DFT results

1. wurtzite-structure AlN containing 2.08 at.% lithium and 4.17 at.% hafnium relative to total cations, zero stress, single Al<sub>45</sub>Hf<sub>2</sub>LiN<sub>48</sub> SQS, homogeneous polarization switching via the nonpolar h-BN-like phase: PBEsol (remark: the same calculation in r2SCAN+rVV10 missed its lab check; real films switch at far lower fields) intrinsic coercive field from the path's steepest slope (forward) 21.7 MV/cm, intrinsic coercive field from the path's steepest slope (backward) 21.6 MV/cm
2. Ti-substituted Pca2₁ Hf<sub>0.5</sub>Zr<sub>0.5</sub>O<sub>2</sub>, 12.5% of cation sites, Hf<sub>14</sub>Zr<sub>14</sub>Ti<sub>4</sub>O<sub>64</sub> SQS (one configuration), (111) film strained biaxially by 0%, collective polarization reversal with role reversal of polar and spacer layers: LDA (remark: the same calculation in r2SCAN+rVV10 missed its lab check; another path to the same state is lower; real films switch at far lower fields) intrinsic coercive field from the path's steepest slope (forward) 13.4 MV/cm, intrinsic coercive field from the path's steepest slope (backward) 12.9 MV/cm